Compound & Case & Theory & Remark & Energy above the polar orthorhombic phase (Pca2_1) [meV per formula unit] \\
\hline
antipolar orthorhombic (Pbca) Hf0.5Zr0.5O2 with Pr on 6.25% of the cation sites and compensating vacancies on 1.56% of the O sites & stress-free, one quasi-random Hf15Zr15Pr2O63 cell & r2SCAN+rVV10 & not checked against measurements & -10.6 \\
ZrO$_2$, tetragonal, S.G. P42/nmc, C on 1.56% of anion sites, compensating O vacancies on 1.56% of O sites & no external stress, supercell composition Zr$_{32}$CO$_{62}$ & r²SCAN & the same calculation in r2SCAN+rVV10 missed its lab check & 7.8 \\
non-polar orthorhombic (Pbcn) HfO2 with Gd on 12.5% of the cation sites and F on 6.25% of the anion sites & stress-free, one quasi-random Hf28Gd4O60F4 cell & HSE06 on r2SCAN+rVV10 geometries & not checked against measurements & 19.2 \\
antipolar orthorhombic (Pbca) Hf0.5Zr0.5O2 with Al on 6.25% of the cation sites, Gd on 6.25% of the cation sites and compensating vacancies on 3.12% of the O sites & stress-free, one quasi-random Hf14Zr14Al2Gd2O62 cell & r²SCAN & not checked against measurements & -14.3 \\
terbium-doped tetragonal Hf$_{0.5}$Zr$_{0.5}$O$_2$ (space group P42/nmc) with Tb on 12.5% of its cation sites and compensating vacancies on 3.12% of its O sites & relaxed lattice parameters and positions (zero stress), one Hf$_{14}$Zr$_{14}$Tb$_4$O$_{62}$ SQS, no configurational averaging & HSE06 on r2SCAN+rVV10 geometries & the same calculation in r2SCAN+rVV10 missed its lab check; the tetragonal cell is distorted, and is tetragonal only on average; nearer to cubic than to tetragonal & -18.7 \\